First-principles data

With LDA, we obtain for In2Sb4S8ClF [#8] (remark: doubtful: it includes the strain energy of another functional's geometry) a mixing energy relative to InSb2S4F and InSb2S4Cl in the C2/m structure of 3.629 meV per atom. With SOGGA, we obtain for neutral nitrogen at an interstitial site in Au5Cu3Sn8 [#156] (supercell size: 48 atoms) a DOS within ~0.4 eV of E_F of 0.361 states/eV per atom. With PBEsol, we obtain for Co6Cu [#12] a formation energy of 0.06 eV/atom. With PBEsol+D3, we obtain for Al5As3Sb2(0 1 0) [#8] (6.2 Å thick film) (remark: doubtful: it includes the strain energy of another functional's geometry) a surface energy γ of 0.87 J m-2. With r2SCAN, we obtain for PdAu2Zn6(0 0 1) [#12] (7.8 Å thick film) (remark: doubtful) a work function Φ of 4.58 eV. With r2SCAN, we obtain for Sc3CuAl2 [#123] a DOS within ~0.2 eV of E_F of 0.600 states/eV per atom. Calculations on a (10-10) film of TiTaAl (thickness ≈ 8 Å, Cd substituted for the outermost Al) with r2SCAN yield a calculated energy band gap of 0.00 eV. With r2SCAN, we obtain for SrMnF6(11-20) [#166] (10.7 Å thick film) a maximum spin magnetic moment on a single atom of 2.561 μ_B. With PBEsol, we obtain for Sr2Mg2Zn3CuSi4 [#8] a formation energy of -0.29 eV/atom. With HSE06, we obtain for Cu2SiSe3(1 0 0) [#36] (11.5 Å thick film) a calculated E_g^dir of 2.167 eV. With PET-MAD-S 1.6 (machine-learned potential), we obtain for Hf2MoSi2 [#127] a V/N of 16.5 Å³ per atom. With r2SCAN+rVV10, we obtain for a neutral Al vacancy (next to 4 Al, 4 Pt and 4 W) in WPtAl [I-4m2] (24-atom cell, from the pure elements) (remark: doubtful: it includes the strain energy of another functional's geometry) a ΔE_f of 2.78 eV. Calculations on SbAlO3 [R3m] with r2SCAN yield a V/N of 11.3 Å³ per atom. Calculations on CdCu2O3 [#59] with PBEsol yield a DOS within ~0.4 eV of E_F of 0.294 states/eV per atom. With r2SCAN+D3(BJ), we obtain for a sheet of TiPtSe4 [#12] (N = 3 layers) an ionization energy of 5.53 eV. With r2SCAN+SOC, we obtain for silicon on the aluminum site in BaAl [#166] (1 of 14 replaced) an energy of substitution of -0.52 eV.